r²SCAN predicts that P solutes at the coherent Σ3 (112) twin, tilt axis [1-10], in bcc Mo (substituting for Mo, 8.22 solute atoms per nm²) (remark: the solute changed the boundary's structure) has a shortest P-Mo distance of 2.51 Å, a shortest P-P distance of 2.73 Å, a Bader charge of the P solute of -0.82 e and an expansion normal to the boundary, relative to the clean one of -0.36 Å.